Relaxed structures from a DFT study of interstitial H in amorphous In-Si-Zn oxide (In:Si:Zn = 3:1:2)

They can include metastable forms and reference structures, such as a clean host or a free molecule. Learned potentials proposed many of the starting structures, and made any amorphous part.

A periodic cell (HIn30O85Si10Zn20, charge -1), relaxed in HSE06:
146
Lattice="12.1885 0 0 0 12.1885 0 0 0 12.1885" pbc="T T T"
O 2.589 11.178 0.015
O 12.135 1.437 0.149
O 6.373 5.823 0.112
Si 3.417 0.329 0.273
In 3.263 9.187 0.254
O 5.37 3.213 0.378
O 3.778 6.937 0.5
O 7.153 11.167 1.044
O 2.395 3.821 1.195
In 1.979 6.038 1.226
O 11.314 3.479 1.255
O 10.239 6.761 1.293
O 1.509 8.231 1.282
Zn 9.212 11.107 1.266
O 12.027 10.976 1.441
Zn 0.951 2.472 1.488
In 11.601 8.779 1.51
O 6.889 7.964 1.588
O 3.564 0.831 1.826
In 5.268 6.633 1.909
In 9.753 4.623 2.001
Zn 6.794 0.568 2.179
In 4.167 2.929 2.209
O 4.006 9.798 2.242
O 9.655 9.387 2.258
In 6.097 9.81 2.262
Zn 8.637 7.597 2.381
O 8.873 0.451 2.462
O 0.911 1.012 2.75
O 8.578 3.042 2.771
Si 0.414 11.649 2.801
O 5.95 2.092 2.91
O 5.104 4.852 2.904
O 8.209 5.638 3.161
O 1.574 5.915 3.242
In 2.198 8.682 3.212
O 1.723 10.785 3.255
O 3.815 7.222 3.365
In 3.68 11.606 3.442
Si 9.145 1.665 3.458
In 6.828 3.875 3.564
O 12.015 8.283 3.593
O 5.823 11.525 3.56
O 10.667 2.095 3.844
O 10.811 4.855 3.931
O 11.454 11.394 3.949
O 3.225 3.224 4.064
O 6.282 8.764 4.175
Zn 1.772 1.84 4.337
In 10.345 9.626 4.274
In 3.377 5.298 4.554
O 8.776 7.96 4.599
Si 11.085 3.4 4.715
O 8.331 1.399 4.841
In 0.283 6.465 4.773
Zn 4.633 8.135 4.919
O 8.215 10.396 4.896
O 3.276 0.655 5.029
O 0.459 3.321 5.016
In 9.159 5.928 5.046
O 3.068 9.362 5.053
Si 7.555 8.941 5.169
In 6.89 12.087 5.307
H 0.895 0.934 5.469
O 6.125 3.578 5.488
Zn 4.524 2.208 5.702
Zn 12.087 11.901 5.745
O 4.585 6.539 5.911
O 10.086 3.499 5.993
O 1.778 5.556 6.016
O 10.858 6.418 6.223
O 0.968 8.144 6.192
O 10.708 9.762 6.28
O 7.762 5.426 6.391
Si 2.107 9.301 6.385
O 5.399 0.628 6.557
O 7.026 8.674 6.679
O 1.375 10.73 6.667
Zn 2.688 0.143 6.829
O 3.502 3.488 6.798
Si 6.897 4.118 6.838
In 9.092 1.719 6.921
In 1.464 3.519 6.859
O 10.832 0.517 6.977
O 7.933 12.05 7.147
Zn 9.7 11.083 7.216
Zn 10.566 4.792 7.464
In 11.333 8.15 7.508
O 7.613 2.911 7.582
Zn 2.198 6.769 7.559
O 3.054 8.783 7.592
O 1.505 1.544 7.704
In 5.469 6.758 7.719
O 5.9 4.739 7.963
O 12.05 3.769 8.117
Zn 6.197 0.16 8.239
Zn 11.74 1.571 8.509
O 9.465 8.245 8.593
In 7.534 9.44 8.606
In 4.08 4 8.718
O 3.671 6.196 8.725
O 0.547 6.67 8.684
Zn 0.947 10.905 8.788
O 2.858 11.555 8.758
O 9.391 5.043 8.922
O 9.755 1.896 9.019
O 12.044 9.36 9.097
Zn 3.772 9.861 9.098
O 5.705 10.504 9.062
O 9.243 10.85 9.059
Zn 8.545 6.657 9.167
O 4.466 1.982 9.307
O 6.688 7.443 9.263
In 2.368 1.277 9.604
O 2.155 3.57 9.73
O 0.339 0.214 9.882
In 0.383 4.846 9.903
O 7.105 0.476 10.177
In 9.209 0.373 10.304
In 9.095 3.556 10.261
In 0.702 7.867 10.449
In 10.015 9.422 10.404
O 2.745 8.598 10.475
Zn 3.461 6.613 10.649
O 6.961 3.667 10.679
O 11.34 3.421 10.755
O 4.497 4.743 10.781
O 7.824 9.533 10.781
In 5.748 1.865 10.869
O 11.298 6.274 10.992
O 8.892 7.265 11.188
In 6.303 10.905 11.2
O 1.667 5.954 11.324
Zn 2.872 3.653 11.52
In 6.851 7.801 11.521
O 2.782 1.586 11.647
Si 5.878 4.463 11.614
O 11.559 8.904 11.673
O 10.051 11.269 11.687
O 9.51 2.018 11.796
Zn 12.05 11.782 11.768
O 4.956 0.198 11.897
Si 9.982 6.294 11.888
O 5.301 9.205 11.893
Si 11.031 2.572 12.091
O 9.269 4.843 12.105

A periodic cell (In30O85Si10Zn20), relaxed in r2SCAN:
145
Lattice="12.1885 0 0 0 12.1885 0 0 0 12.1885" pbc="T T T"
O 2.476 11.194 0.002
O 12.178 1.372 0.141
O 6.389 5.816 0.09
In 3.234 9.194 0.246
Si 3.348 0.331 0.259
O 5.477 3.196 0.427
O 3.767 6.913 0.467
O 7.148 11.163 1.059
O 2.402 3.77 1.201
In 1.972 5.996 1.223
O 11.351 3.415 1.266
O 10.283 6.77 1.301
O 1.483 8.185 1.258
Zn 9.225 11.101 1.252
Zn 0.992 2.401 1.479
In 11.574 8.749 1.5
O 11.895 10.985 1.514
O 6.903 7.944 1.578
O 3.457 0.846 1.821
In 5.27 6.615 1.876
In 9.804 4.577 2.006
Zn 6.767 0.535 2.195
In 4.184 2.916 2.175
O 3.968 9.791 2.222
In 6.07 9.786 2.24
O 9.611 9.364 2.269
Zn 8.637 7.563 2.376
O 8.848 0.383 2.506
O 0.834 1.006 2.823
O 8.572 3.004 2.756
O 5.122 4.837 2.896
Si 0.358 11.633 2.854
O 5.918 2.032 2.974
O 8.275 5.632 3.147
In 2.179 8.648 3.203
O 1.676 10.742 3.219
O 1.589 5.87 3.251
O 3.821 7.212 3.343
In 3.614 11.59 3.439
Si 9.104 1.62 3.478
In 6.837 3.845 3.562
O 11.994 8.263 3.602
O 5.758 11.496 3.586
O 10.628 2.026 3.869
O 10.905 4.771 3.956
O 3.288 3.211 4.08
O 11.476 11.396 4.078
O 6.298 8.75 4.166
Zn 1.784 1.923 4.26
In 10.306 9.606 4.269
In 3.399 5.296 4.565
Si 11.095 3.303 4.747
O 8.782 7.957 4.668
In 0.284 6.446 4.767
O 8.259 1.387 4.857
Zn 4.643 8.13 4.892
O 3.003 0.632 4.991
In 9.198 5.899 5.041
O 3.1 9.377 5.029
O 8.195 10.388 5.05
O 0.449 3.053 5.117
Si 7.529 8.909 5.217
In 6.785 12.082 5.34
O 6.115 3.586 5.494
Zn 4.476 2.251 5.617
O 4.532 6.555 5.917
O 10.073 3.479 6.005
O 1.747 5.496 6.019
Zn 12.004 11.509 5.954
O 10.875 6.401 6.237
O 1.001 8.14 6.183
O 10.749 9.821 6.29
O 7.794 5.423 6.393
Si 2.157 9.286 6.375
O 5.134 0.56 6.528
O 6.935 8.609 6.709
O 1.455 10.741 6.66
O 3.543 3.501 6.794
Si 6.899 4.136 6.841
Zn 2.956 0.113 6.88
O 10.822 0.495 6.911
In 9.055 1.72 6.926
In 1.503 3.488 6.927
Zn 9.546 11.096 7.147
O 7.772 12.114 7.198
Zn 10.566 4.77 7.466
Zn 2.222 6.725 7.547
In 11.338 8.133 7.5
O 1.51 1.44 7.57
O 7.576 2.915 7.607
O 3.102 8.767 7.586
In 5.46 6.824 7.715
O 5.923 4.799 7.962
O 12.027 3.705 8.117
Zn 5.989 0.291 8.293
Zn 11.73 1.521 8.459
O 9.455 8.243 8.555
In 7.494 9.475 8.611
In 4.161 3.962 8.718
O 3.681 6.184 8.741
O 0.563 6.648 8.675
Zn 0.992 10.886 8.804
O 2.894 11.527 8.786
O 9.761 1.883 8.995
O 9.454 5.066 8.962
O 9.23 10.853 9.012
Zn 8.533 6.652 9.134
O 12.066 9.36 9.062
Zn 3.788 9.818 9.124
O 5.665 10.532 9.071
O 4.585 1.86 9.221
O 6.699 7.45 9.29
In 2.345 1.266 9.553
O 2.188 3.502 9.614
O 0.342 0.209 9.849
In 0.369 4.822 9.876
O 7.097 0.473 10.236
In 9.197 0.362 10.298
In 9.107 3.539 10.268
In 0.706 7.87 10.432
In 10.011 9.415 10.382
O 2.741 8.572 10.468
O 6.981 3.653 10.65
Zn 3.488 6.582 10.651
O 11.37 3.388 10.765
O 4.507 4.65 10.79
O 7.825 9.548 10.78
In 5.724 1.839 10.932
O 11.375 6.298 11.038
O 8.951 7.292 11.182
In 6.288 10.905 11.216
O 1.741 5.767 11.309
Zn 2.772 3.718 11.474
In 6.873 7.798 11.515
O 2.813 1.615 11.591
Si 5.917 4.437 11.61
O 11.618 8.998 11.653
O 10.054 11.249 11.671
O 9.536 1.987 11.802
Zn 12.069 11.704 11.774
O 4.907 0.156 11.949
Si 10.02 6.301 11.894
O 5.291 9.197 11.921
Si 11.069 2.515 12.091
O 9.309 4.848 12.106

A periodic cell (HIn30O85Si10Zn20, charge +1), relaxed in r2SCAN:
146
Lattice="12.1885 0 0 0 12.1885 0 0 0 12.1885" pbc="T T T"
O 2.294 11.204 0.016
O 6.416 5.801 0.102
Si 3.225 0.338 0.171
In 3.209 9.202 0.252
O 5.427 3.204 0.386
O 3.778 6.884 0.478
O 2.376 3.748 1.146
O 7.089 11.164 1.076
O 11.357 3.23 1.245
In 1.983 5.977 1.216
O 10.441 6.771 1.237
Zn 1.026 2.266 1.344
O 1.484 8.181 1.271
Zn 9.162 11.065 1.29
O 6.868 7.976 1.566
In 11.56 8.647 1.559
O 3.387 0.881 1.724
O 11.764 10.869 1.743
In 5.304 6.57 1.881
In 9.853 4.52 1.965
Zn 6.762 0.548 2.204
In 4.181 2.946 2.166
O 3.961 9.825 2.19
Zn 8.645 7.571 2.294
O 9.557 9.328 2.316
In 6.062 9.784 2.307
O 8.828 0.416 2.48
O 0.788 0.955 2.772
O 8.563 3.053 2.839
O 5.904 2.045 2.926
O 5.176 4.826 2.975
O 8.452 5.761 2.987
Si 0.333 11.592 2.981
In 2.218 8.603 3.21
O 1.632 6.025 3.262
O 3.906 7.235 3.326
O 1.674 10.716 3.268
In 3.596 11.633 3.346
Si 9.09 1.626 3.489
O 5.738 11.514 3.6
In 6.822 3.794 3.743
O 11.929 8.241 3.653
O 10.621 2.002 3.878
O 10.948 4.743 3.93
O 3.194 3.27 4.009
Zn 1.738 1.945 4.172
O 6.329 8.775 4.22
O 11.478 11.399 4.218
In 10.304 9.588 4.324
In 3.401 5.315 4.568
Si 11.101 3.284 4.741
In 0.27 6.455 4.785
O 8.796 7.982 4.829
O 3.021 0.691 4.894
O 8.239 1.362 4.86
In 9.244 5.917 4.933
Zn 4.666 8.135 4.897
O 3.098 9.341 5.033
O 0.45 3.03 5.115
O 8.166 10.41 5.218
Si 7.527 8.912 5.309
In 6.709 12.103 5.381
Zn 4.299 2.145 5.626
O 5.974 3.142 5.581
O 7.572 4.985 5.599
O 4.45 6.59 5.947
O 10.105 3.47 6.012
O 1.724 5.516 6.015
Zn 12.003 11.495 6.079
O 10.839 6.4 6.239
O 0.991 8.163 6.216
Si 2.174 9.281 6.386
O 10.74 9.833 6.352
O 4.997 0.368 6.603
Si 6.816 4.003 6.697
O 1.507 10.755 6.679
Zn 2.971 0.035 6.804
O 3.563 3.575 6.76
O 6.894 8.549 6.782
O 10.795 0.514 6.939
In 9.03 1.738 6.915
In 1.531 3.518 6.885
Zn 9.47 11.115 7.13
O 7.711 0.02 7.234
O 1.617 1.452 7.437
Zn 10.575 4.78 7.438
Zn 2.243 6.741 7.533
In 11.344 8.15 7.529
O 7.681 3.058 7.631
O 3.126 8.781 7.6
In 5.447 6.932 7.709
O 5.993 4.91 7.763
O 12.044 3.716 8.093
Zn 5.96 0.227 8.319
Zn 11.688 1.695 8.324
O 9.482 8.249 8.616
In 4.239 4.073 8.656
O 3.715 6.238 8.745
O 0.578 6.694 8.659
In 7.494 9.455 8.672
O 9.463 5.095 8.931
Zn 1.058 10.896 8.892
O 2.878 11.53 8.879
O 9.735 1.889 8.997
O 9.195 10.856 9.014
O 12.061 9.445 9.099
O 5.667 10.505 9.089
O 4.652 1.948 9.175
Zn 8.559 6.672 9.232
Zn 3.8 9.817 9.152
O 6.713 7.432 9.336
In 2.518 1.389 9.37
O 2.243 3.58 9.526
O 0.394 0.495 9.666
In 0.383 4.842 9.854
In 9.093 3.546 10.217
In 9.162 0.359 10.295
O 7.067 0.453 10.277
In 0.705 7.918 10.43
In 10.003 9.436 10.419
O 2.722 8.583 10.479
H 0.241 0.798 10.6
O 6.988 3.656 10.642
O 4.536 4.69 10.744
Zn 3.496 6.602 10.664
O 11.435 3.346 10.754
O 7.82 9.555 10.829
In 5.712 1.836 10.941
O 11.385 6.379 10.938
O 8.966 7.315 11.237
In 6.249 10.895 11.245
O 1.739 5.762 11.3
Zn 2.776 3.752 11.418
O 2.684 1.618 11.496
In 6.845 7.803 11.535
Si 5.921 4.445 11.592
O 11.704 9.171 11.707
O 10.018 11.246 11.703
O 4.76 0.118 11.814
O 9.501 1.986 11.754
O 5.23 9.176 11.844
Si 10.078 6.314 11.869
Si 11.055 2.424 12.03
O 12.112 1.17 12.15
O 9.407 4.845 12.066
Zn 12.03 11.335 12.098

A periodic cell (HIn30O85Si10Zn20, charge +1), relaxed in HSE06:
146
Lattice="12.1885 0 0 0 12.1885 0 0 0 12.1885" pbc="T T T"
O 2.415 11.178 0.014
O 6.411 5.809 0.09
Si 3.28 0.337 0.172
In 3.223 9.189 0.247
O 5.427 3.213 0.373
O 3.773 6.872 0.496
O 7.059 11.131 1.097
O 11.348 3.227 1.24
O 2.385 3.728 1.166
In 1.99 5.965 1.224
O 10.45 6.808 1.227
Zn 1.018 2.253 1.335
O 1.492 8.18 1.279
Zn 9.1 11.054 1.304
O 6.85 7.98 1.565
In 11.58 8.654 1.555
O 3.414 0.886 1.723
O 11.821 10.849 1.733
In 5.307 6.563 1.877
In 9.859 4.525 1.97
Zn 6.749 0.543 2.212
In 4.188 2.959 2.165
O 3.982 9.809 2.198
Zn 8.656 7.587 2.253
O 9.565 9.348 2.324
In 6.065 9.774 2.353
O 8.809 0.451 2.458
O 0.809 0.94 2.771
O 5.898 2.054 2.916
O 8.562 3.079 2.862
O 5.205 4.824 2.958
O 8.503 5.794 2.98
Si 0.367 11.575 2.978
In 2.271 8.601 3.187
O 1.64 6.047 3.262
O 3.93 7.22 3.336
O 1.708 10.708 3.274
In 3.608 11.649 3.325
Si 9.083 1.64 3.486
O 11.896 8.217 3.646
O 5.735 11.517 3.616
In 6.808 3.776 3.752
O 10.616 2.004 3.872
O 10.955 4.737 3.932
O 3.21 3.297 4.01
Zn 1.756 1.957 4.164
O 6.331 8.779 4.247
O 11.498 11.368 4.196
In 10.321 9.56 4.321
In 3.392 5.33 4.571
Si 11.106 3.282 4.737
In 0.272 6.465 4.784
O 3.036 0.696 4.876
O 8.241 1.355 4.853
In 9.241 5.936 4.924
O 8.794 7.999 4.859
Zn 4.668 8.122 4.918
O 3.069 9.288 5.044
O 0.453 3.02 5.112
Si 7.524 8.918 5.338
O 8.137 10.421 5.263
In 6.707 12.112 5.393
Zn 4.301 2.152 5.635
O 5.992 3.13 5.59
O 7.578 4.984 5.581
O 10.125 3.458 6.015
O 1.721 5.522 6.009
O 4.465 6.571 5.955
Zn 11.977 11.489 6.064
O 10.831 6.401 6.228
O 0.949 8.163 6.224
O 10.719 9.833 6.342
Si 2.139 9.269 6.387
O 4.996 0.364 6.595
Si 6.833 4.006 6.688
O 1.493 10.752 6.662
Zn 2.959 0.035 6.787
O 3.551 3.568 6.772
O 6.885 8.54 6.8
O 10.784 0.51 6.946
In 9.036 1.745 6.908
In 1.528 3.516 6.878
Zn 9.446 11.119 7.128
O 7.707 0.064 7.234
O 1.628 1.458 7.443
Zn 10.582 4.779 7.436
Zn 2.232 6.742 7.547
In 11.324 8.16 7.523
O 7.726 3.093 7.616
O 3.078 8.775 7.609
In 5.451 6.894 7.718
O 5.991 4.887 7.757
O 12.065 3.73 8.098
Zn 5.951 0.216 8.316
Zn 11.689 1.704 8.324
O 9.484 8.252 8.624
In 4.231 4.063 8.656
O 3.718 6.227 8.742
O 0.575 6.698 8.68
In 7.466 9.434 8.686
O 9.484 5.098 8.944
Zn 1.045 10.918 8.869
O 2.873 11.532 8.867
O 9.733 1.893 8.998
O 9.153 10.845 9.011
O 12.046 9.46 9.08
Zn 3.784 9.817 9.146
O 5.663 10.5 9.091
O 4.661 1.951 9.183
Zn 8.572 6.673 9.245
O 6.713 7.416 9.332
In 2.532 1.387 9.368
O 2.252 3.565 9.528
O 0.4 0.505 9.663
In 0.4 4.848 9.863
In 9.11 3.556 10.215
O 7.062 0.443 10.287
In 9.135 0.368 10.268
In 0.668 7.964 10.408
In 9.963 9.437 10.417
O 2.683 8.552 10.495
H 0.255 0.806 10.593
O 7.008 3.66 10.654
O 4.552 4.687 10.728
Zn 3.461 6.585 10.667
O 11.438 3.364 10.755
O 7.798 9.537 10.831
In 5.737 1.853 10.929
O 11.412 6.398 10.956
O 8.968 7.31 11.238
O 1.756 5.679 11.335
In 6.241 10.888 11.252
Zn 2.788 3.742 11.426
O 2.703 1.594 11.491
In 6.831 7.797 11.53
Si 5.926 4.449 11.585
O 9.501 1.999 11.732
O 11.655 9.19 11.696
O 9.935 11.254 11.699
O 4.824 0.161 11.84
O 5.212 9.157 11.778
Si 10.096 6.33 11.872
Si 11.046 2.44 12.02
O 12.095 1.178 12.133
O 9.438 4.86 12.08
Zn 11.883 11.377 12.105

A periodic cell (HIn30O85Si10Zn20, charge +1), relaxed in r2SCAN:
146
Lattice="12.1885 0 0 0 12.1885 0 0 0 12.1885" pbc="T T T"
O 2.513 11.183 0
O 12.172 1.27 0.1
O 6.436 5.819 0.132
Si 3.349 0.341 0.225
In 3.242 9.197 0.265
O 5.458 3.236 0.4
O 3.803 6.908 0.478
O 7.108 11.139 1.117
O 11.401 3.385 1.192
O 2.434 3.754 1.178
In 1.999 5.998 1.22
O 10.422 6.797 1.186
O 1.487 8.181 1.251
Zn 9.159 11.079 1.278
Zn 1.08 2.302 1.371
In 11.584 8.72 1.446
O 11.821 10.939 1.533
O 6.873 7.969 1.587
O 3.42 0.873 1.789
In 9.858 4.547 1.95
In 5.299 6.578 1.904
Zn 6.749 0.528 2.209
In 4.208 2.932 2.181
Zn 8.677 7.559 2.198
O 3.936 9.8 2.25
O 9.594 9.32 2.273
In 6.027 9.778 2.289
O 8.822 0.431 2.467
O 0.772 0.976 2.778
O 8.573 3.072 2.839
O 5.93 2.04 2.941
Si 0.298 11.608 2.853
O 5.176 4.832 2.997
O 8.478 5.781 2.974
O 1.588 5.862 3.232
In 2.161 8.642 3.207
O 1.622 10.73 3.226
O 3.814 7.205 3.311
In 3.555 11.602 3.418
Si 9.08 1.634 3.481
O 11.991 8.2 3.588
O 5.704 11.518 3.621
In 6.822 3.785 3.755
O 10.613 1.989 3.882
O 3.226 3.217 4.047
O 10.945 4.718 3.96
O 11.413 11.35 4.076
Zn 1.731 1.938 4.159
O 6.282 8.765 4.215
In 10.333 9.473 4.244
In 3.353 5.292 4.518
In 0.272 6.388 4.748
Si 11.097 3.258 4.76
O 8.751 7.993 4.838
O 8.233 1.369 4.857
In 9.227 5.929 4.924
Zn 4.607 8.118 4.865
O 2.925 0.654 4.974
O 3.093 9.394 5.011
O 0.433 2.959 5.159
Si 7.462 8.893 5.32
O 8.072 10.408 5.313
In 6.63 12.157 5.391
Zn 4.271 2.114 5.645
O 5.938 3.143 5.591
O 7.568 4.962 5.579
O 4.33 6.589 5.939
Zn 12 11.303 5.914
O 10.112 3.429 6.043
O 1.696 5.415 5.991
O 10.839 6.383 6.21
O 1.067 8.114 6.208
O 10.726 9.746 6.254
Si 2.209 9.279 6.394
O 4.919 0.365 6.644
Si 6.781 4.017 6.695
O 1.474 10.729 6.674
O 10.69 0.301 6.828
O 6.813 8.507 6.781
Zn 2.873 0.035 6.884
In 8.988 1.77 6.917
In 1.479 3.431 6.936
O 3.502 3.409 6.88
Zn 9.257 10.941 6.955
O 7.649 0.109 7.218
Zn 10.554 4.777 7.446
Zn 2.226 6.685 7.45
In 11.33 8.104 7.496
O 3.218 8.837 7.58
O 1.433 1.419 7.741
O 7.634 3.087 7.654
O 5.945 4.953 7.723
In 5.352 6.973 7.694
H 10.965 0.257 7.764
O 12.06 3.821 8.153
Zn 5.957 0.282 8.344
O 9.431 8.206 8.541
O 0.609 6.715 8.636
In 4.248 4.084 8.683
O 3.656 6.219 8.726
In 7.403 9.434 8.677
O 9.775 1.956 8.907
O 9.418 5.093 8.914
O 9.124 10.809 8.879
Zn 0.824 11.065 8.891
O 2.727 11.54 8.939
Zn 11.831 1.974 9.047
O 12.021 9.409 9.007
O 5.623 10.568 9.135
O 4.761 1.938 9.224
Zn 8.487 6.663 9.206
Zn 3.738 9.876 9.187
O 6.632 7.429 9.341
In 2.682 1.398 9.45
O 2.288 3.561 9.587
O 11.78 0.104 9.751
In 0.45 4.926 9.871
In 9.345 0.327 10.171
In 9.062 3.549 10.201
O 7.207 0.468 10.291
In 9.983 9.419 10.319
In 0.719 7.987 10.362
O 2.753 8.577 10.478
O 6.994 3.706 10.642
O 11.592 3.275 10.679
Zn 3.495 6.619 10.654
O 4.556 4.737 10.752
O 7.809 9.525 10.791
O 11.399 6.378 10.904
In 5.871 1.851 10.98
O 8.94 7.281 11.186
O 1.78 5.75 11.325
In 6.325 10.932 11.261
O 2.774 1.607 11.541
Zn 2.812 3.762 11.459
In 6.83 7.809 11.544
Si 5.926 4.479 11.609
O 11.649 9.125 11.603
O 9.597 2.014 11.677
O 9.896 11.186 11.679
Si 10.082 6.314 11.818
Zn 11.872 11.594 11.802
O 4.919 0.207 11.926
O 5.28 9.233 11.928
Si 11.129 2.476 12.033
O 9.441 4.829 12.016

A periodic cell (HIn30O85Si10Zn20, charge +1), relaxed in HSE06:
146
Lattice="12.1885 0 0 0 12.1885 0 0 0 12.1885" pbc="T T T"
O 0.005 1.328 0.134
O 6.42 5.809 0.14
Si 3.39 0.346 0.168
In 3.272 9.194 0.245
O 5.268 3.269 0.308
O 3.803 6.916 0.459
O 2.409 3.79 1.142
O 7.116 11.111 1.132
O 11.384 3.411 1.225
In 2.003 6.038 1.188
O 10.416 6.783 1.167
O 1.505 8.219 1.264
Zn 9.144 11.062 1.32
Zn 1.036 2.353 1.444
In 11.593 8.708 1.455
O 11.88 10.93 1.525
O 6.862 7.959 1.594
O 3.389 0.907 1.731
In 5.292 6.576 1.872
In 9.852 4.568 1.976
Zn 6.742 0.526 2.195
In 4.173 2.95 2.183
Zn 8.679 7.565 2.189
O 3.962 9.818 2.231
O 9.633 9.308 2.307
In 6.038 9.77 2.295
O 8.796 0.451 2.484
O 0.776 0.977 2.817
O 8.552 3.101 2.839
O 5.921 2.078 2.852
Si 0.328 11.6 2.856
O 5.16 4.833 2.957
O 8.515 5.806 3.006
O 1.592 5.856 3.201
In 2.19 8.669 3.188
O 1.67 10.753 3.223
O 3.82 7.209 3.268
In 3.584 11.643 3.341
Si 9.039 1.663 3.485
O 12.022 8.175 3.601
O 5.718 11.537 3.61
In 6.788 3.78 3.743
O 10.57 1.989 3.901
O 3.199 3.222 4.046
O 10.953 4.697 3.999
O 11.451 11.299 4.067
Zn 1.744 1.9 4.221
O 6.316 8.791 4.223
In 10.377 9.43 4.271
In 3.356 5.311 4.445
In 0.286 6.347 4.739
O 8.165 1.428 4.847
Si 11.075 3.237 4.793
Zn 4.646 8.087 4.826
O 8.769 7.984 4.868
O 2.988 0.616 4.982
In 9.225 5.927 4.953
O 3.118 9.333 4.98
O 0.403 2.894 5.188
Si 7.492 8.898 5.331
O 8.124 10.399 5.307
In 6.707 12.099 5.375
O 5.764 3.286 5.538
O 7.596 4.888 5.571
Zn 4.256 2.084 5.676
O 4.401 6.535 5.87
Zn 12.044 11.282 5.909
O 1.727 5.331 5.961
O 10.118 3.419 6.088
O 10.855 6.403 6.199
O 1.15 8.052 6.25
O 10.777 9.726 6.269
Si 2.275 9.233 6.383
O 5.033 0.311 6.622
O 1.542 10.687 6.607
Si 6.712 4.01 6.663
O 10.704 0.313 6.767
O 6.833 8.531 6.785
Zn 3.138 11.937 6.805
In 8.978 1.79 6.931
In 1.359 3.397 6.977
Zn 9.33 10.945 6.988
O 3.344 3.017 7.132
O 7.727 0.083 7.196
Zn 2.134 6.612 7.44
Zn 10.511 4.836 7.488
In 11.366 8.116 7.546
O 3.369 8.906 7.526
O 7.452 2.95 7.567
H 11.058 0.403 7.661
O 5.912 4.962 7.702
In 5.312 6.999 7.666
O 1.084 1.489 7.984
O 12.039 3.988 8.198
Zn 6.068 0.3 8.348
O 3.61 6.22 8.65
O 9.474 8.194 8.583
In 4.229 4.112 8.665
O 0.581 6.759 8.652
In 7.397 9.428 8.694
O 9.202 5.014 8.833
O 2.748 11.609 8.811
O 9.744 1.968 8.925
O 9.112 10.788 8.899
Zn 0.812 11.162 8.936
O 12.077 9.448 9.029
O 4.799 1.974 9.232
Zn 11.779 1.995 9.159
Zn 8.482 6.675 9.225
Zn 3.751 9.923 9.189
O 5.652 10.601 9.155
In 2.72 1.486 9.28
O 6.589 7.452 9.316
O 2.303 3.65 9.677
O 11.685 0.049 9.883
In 0.474 4.958 9.928
In 9.373 0.308 10.184
O 7.235 0.47 10.3
In 9.069 3.56 10.252
In 9.994 9.431 10.329
In 0.735 7.988 10.388
O 2.783 8.625 10.449
Zn 3.471 6.643 10.604
O 11.568 3.31 10.712
O 6.996 3.675 10.715
O 4.587 4.843 10.672
O 11.273 6.327 10.814
O 7.817 9.5 10.793
In 5.884 1.843 10.971
O 8.855 7.215 11.208
O 1.665 6.042 11.302
In 6.364 10.93 11.27
O 2.836 1.556 11.415
Zn 2.956 3.596 11.49
In 6.808 7.804 11.535
Si 5.891 4.5 11.583
O 11.592 9.014 11.615
O 9.612 2.009 11.695
O 9.863 11.168 11.722
Si 10.036 6.29 11.815
Zn 11.822 11.659 11.846
O 5.302 9.237 11.922
O 4.989 0.223 11.976
Si 11.123 2.504 12.066
O 9.415 4.8 12.056
O 2.595 11.172 12.139
